## first transition state in the aqueous cleavage of the Si-H bond of Si(SiH3)2(OH)-H (a cluster model of silicon) by HF, 3 further explicit waters, etchant at 1 mol/L, associative path; at this point: Si-F forms and 2 H transfers
B3LYP-D4/C-PCM results
Si–H_LG distance (LG: leaving group): 1.480 Å
imag. freq. (abs. value): 399 cm⁻¹
incipient Si–F bond length: 2.066 Å
angle θ between the incipient bond and the bond to the leaving group (LG): 81 degrees

## homogeneous gas reaction MoO2Cl2 + SiH4 → MoH(O)(SiH3O)Cl2 (addition route)
ωB97X-D3(BJ) results
Si···H separation in the product after cleavage of this bond: 4.11 Å
MBO of the broken Si–H bond in the product: 0.00
r_Mo–H (new bond, product geometry): 1.66 Å
BO_Mayer(Mo–H) of the new bond in the product: 0.91
r_Si–O (new bond, product geometry): 1.67 Å
BO_Mayer(Si–O) of the new bond in the product: 0.95

## first transition state in the aqueous oxidation of the Si-H bond of Si(SiH3)F2-H (a cluster model of silicon) by H2O2, 3 further explicit waters, etchant at 1 mol/L, multistep oxidation; at this point: Si-O forms and H transfer
B3LYP-D4/C-PCM results
Si–H_LG distance (LG: leaving group): 1.475 Å
imag. freq. (abs. value): 496 cm⁻¹
incipient Si–O bond length: 1.941 Å
angle θ between the incipient bond and the bond to the leaving group (LG): 86 degrees

## transition state in the aqueous cleavage of the Si-H bond of Si(OSiH3)3-H (a cluster model of silicon's native oxide) by HCl, 3 further explicit waters, etchant at 1 mol/L, its parts already together, direct path with no adduct; at this point: Si-Cl forms, Si-H breaks and 2 H transfers
B3LYP-D4/C-PCM results
Si–H_LG distance (LG: leaving group): 1.686 Å
imag. freq. (abs. value): 633 cm⁻¹
incipient Si–Cl bond length: 2.290 Å
angle θ between the incipient bond and the bond to the leaving group (LG): 175 degrees

## second transition state in the aqueous cleavage of the Si-H bond of SiH-H on an edge of a ten-atom cage cut from silicon and capped with H, as on a (100) face (a cluster model of silicon) by HF, 3 further explicit waters, etchant at 1 mol/L, associative path; at this point: Si-H breaks and H transfer
B3LYP-D4/C-PCM results
Si–H_LG distance (LG: leaving group): 1.758 Å
imag. freq. (abs. value): 864 cm⁻¹

## transition structure for gas-phase silyl-group transfer between IrH(CO)4 and Si2H6 to form Ir(SiH3)(CO)4 and SiH4, reaction path with spin multiplicity 1
ωB97X-D3(BJ) results
d(Si–H) of the forming bond: 2.09 Å
Mayer bond order (MBO) of the Si–H bond being formed: 0.16

## second transition state in the aqueous cleavage of the Si-H bond of Si(SiH3)F2-H (a cluster model of silicon) by water, 3 further explicit waters, in pure water, associative path; at this point: Si-H breaks and H transfer
B3LYP-D4/C-PCM results
Si–H_LG distance (LG: leaving group): 1.749 Å
imag. freq. (abs. value): 681 cm⁻¹

## transition state for the gas-phase ligand-exchange reaction SiH3N(CH3)2 + Al(CH3)2Cl → SiH2ClN(CH3)2 + AlH(CH3)2, reaction path with spin multiplicity 1
ωB97X-D3(BJ) results
breaking silicon–hydrogen bond distance: 1.88 Å
Si–H Mayer BO (bond being broken): 0.33
breaking aluminum–chlorine bond distance: 2.33 Å
Al–Cl Mayer BO (bond being broken): 0.54
d(Si–Cl) of the forming bond: 2.25 Å
Mayer bond order (MBO) of the Si–Cl bond being formed: 0.71

## the third transition state in the aqueous cleavage of the Si-H bond of Si(OH)3-H by F⁻, 3 further explicit waters, etchant at 1 mol/L, associative path; at this point: H transfer
B3LYP-D4/C-PCM results
Si–H_LG distance (LG: leaving group): 3.387 Å
imag. freq. (abs. value): 927 cm⁻¹

## gaseous SiH(NMe2)3
PBE0-D3(BJ) results
central-atom-to-ligand Si-H distance: 1.490 Å
central-atom-to-ligand Si-N distance: 1.720 Å
IAO partial charge of the central Si atom: 1.27 e
Bader charge of the central Si atom: 3.05 e

## intermediate in the aqueous cleavage of the Si-H bond of SiH(SiH3)2-H (a cluster model of silicon) by two HF, 3 further explicit waters, etchant at 1 mol/L, its parts already together, associative path; at this point: adduct
B3LYP-D4/C-PCM results
Si–H_LG distance (LG: leaving group): 1.625 Å
new-bond length d(Si–F): 1.855 Å
angle of the new bond relative to the bond to the leaving group: 179 degrees

## second transition state in the aqueous cleavage of the Si-H bond of SiH(SiH3)2-H (a cluster model of silicon) by water, 4 further explicit waters, in pure water, associative path; at this point: Si-H breaks and 2 H transfers
B3LYP-D4/C-PCM results
Si–H_LG distance (LG: leaving group): 1.695 Å
imag. freq. (abs. value): 497 cm⁻¹

## vapor-phase conversion of SiCl4 and BH3 into SiHCl3 and BH2Cl by exchange of ligands
ωB97X-D3(BJ) results
distance between the newly bonded Si and H atoms in the first product: 1.47 Å
Mayer bond index for the Si-H bond formed in the first product: 0.94
Hirshfeld charge q(Si) in the first product: 0.35 e

## transition state of the gas-phase abstraction SiH(N(CH3)2)3 + H → Si(N(CH3)2)3 + H2, reaction path with spin multiplicity 2
ωB97X-D3(BJ) results
breaking silicon–hydrogen bond distance: 1.65 Å
Si–H Mayer BO (bond being broken): 0.69
interatomic distance of the nascent H-H bond: 1.09 Å
Mayer bond order of the forming H-H bond: 0.25

## transition state of the gas-phase oxidative addition Rh(hfac)(CO)2 + SiH4 → RhH(SiH3)(hfac)(CO)2, singlet path; hfac: hexafluoroacetylacetonate
ωB97X-D3(BJ) results
breaking silicon–hydrogen bond distance: 1.59 Å
Si–H Mayer BO (bond being broken): 0.61
d(Rh–Si) of the forming bond: 2.59 Å
Mayer bond order (MBO) of the Rh–Si bond being formed: 0.47
d(Rh–H) of the forming bond: 1.80 Å
Mayer bond order (MBO) of the Rh–H bond being formed: 0.36

## first transition state in the aqueous cleavage of the Si-H bond of Si(SiH3)3-H (a cluster model of silicon) by OH⁻ with N(CH3)4⁺, 3 further explicit waters, etchant at 1 mol/L, its parts already together, associative path; at this point: Si-O forms
B3LYP-D4/C-PCM results
Si–H_LG distance (LG: leaving group): 1.483 Å
imag. freq. (abs. value): 111 cm⁻¹
incipient Si–O bond length: 2.300 Å
angle θ between the incipient bond and the bond to the leaving group (LG): 77 degrees

## pre-reaction complex of the gas-phase insertion SiH3N(CH3)2 + SiH2 → CH3N(CH3)SiH2SiH3, total electron spin 0
ωB97X-D3(BJ) results
scissile Si–H bond distance: 1.47 Å
silicon-hydrogen bond order from Mayer analysis for the bond that the reaction breaks: 0.96
Si–Si distance (bond formed in the reaction): 3.08 Å
MBO(Si–Si) for the bond made in the reaction: 0.08
Si–H separation for the bond created by the reaction: 3.32 Å
Mayer bond order of the Si–H bond formed in the reaction: 0.00

## gaseous SiHEt3
PBE0-D3(BJ) results
central-atom-to-ligand Si-H distance: 1.497 Å
central-atom-to-ligand Si-C distance: 1.881 Å
IAO partial charge of the central Si atom: 0.98 e
Bader charge of the central Si atom: 2.78 e

## gaseous SiH2Cl⁻, singlet, anion of: chlorosilyl radical
ωB97X-D3(BJ) results
distance from central Si to ligand H: 1.535 Å
Si–Cl separation: 2.243 Å
chlorine–silicon–hydrogen angle: 95 degrees
angle H-Si-H: 93 degrees

## first transition state in the aqueous cleavage of the Si-H bond of Si(OSiH3)3-H (a cluster model of silicon's native oxide) by water (helped by HF), 3 further explicit waters, etchant at 1 mol/L, associative path; at this point: Si-O forms and 2 H transfers
B3LYP-D4/C-PCM results
Si–H_LG distance (LG: leaving group): 1.478 Å
imag. freq. (abs. value): 566 cm⁻¹
incipient Si–O bond length: 1.890 Å
angle θ between the incipient bond and the bond to the leaving group (LG): 86 degrees

## second transition state in the aqueous cleavage of the Si-H bond of SiH(GeH3)F-H (a cluster model of SiGe) by HF2⁻, 3 further explicit waters, etchant at 1 mol/L, associative path; at this point: Si-H breaks and H transfer
B3LYP-D4/C-PCM results
Si–H_LG distance (LG: leaving group): 1.874 Å
imag. freq. (abs. value): 534 cm⁻¹

## transition state for the gas-phase ligand-exchange reaction SiH2Cl2 + Al(C2H5)3 → SiHCl2CH2CH3 + AlH(C2H5)2, reaction path with spin multiplicity 1
ωB97X-D3(BJ) results
breaking silicon–hydrogen bond distance: 1.61 Å
Si–H Mayer BO (bond being broken): 0.52
breaking aluminum–carbon bond distance: 2.13 Å
Al–C Mayer BO (bond being broken): 0.53
d(Si–C) of the forming bond: 2.17 Å
Mayer bond order (MBO) of the Si–C bond being formed: 0.59

## activated complex through which SiH4 oxidatively adds to MoCl4 in the gas phase to yield MoH(SiH3)Cl4, reaction path with spin multiplicity 1
ωB97X-D3(BJ) results
breaking silicon–hydrogen bond distance: 1.88 Å
Si–H Mayer BO (bond being broken): 0.21
d(Mo–Si) of the forming bond: 2.53 Å
Mayer bond order (MBO) of the Mo–Si bond being formed: 0.80
d(Mo–H) of the forming bond: 1.67 Å
Mayer bond order (MBO) of the Mo–H bond being formed: 0.69

## first transition state in the aqueous cleavage of the Si-H bond of Si(OSiH3)3-H (a cluster model of silicon's native oxide) by HF2⁻ with NH4⁺, 3 further explicit waters, etchant at 1 mol/L, its parts already together, associative path; at this point: Si-F forms
B3LYP-D4/C-PCM results
Si–H_LG distance (LG: leaving group): 1.456 Å
imag. freq. (abs. value): 92 cm⁻¹
incipient Si–F bond length: 2.329 Å
angle θ between the incipient bond and the bond to the leaving group (LG): 74 degrees